Calculated properties

| Crystal | Symmetry | Theory | Magnetic moment [Bohr magnetons per atom] |
|---|---|---|---|
| Ac3GeN | Pm-3m | r2SCAN | 0.00 |
| Na3ScF6 | Ia-3 | r2SCAN+rVV10 | 0.00 |
| TiRh4SnBi2 | I4/mmm | r2SCAN | 0.00 |
| Hf2N2Te | P63/mmc | r2SCAN | 0.00 |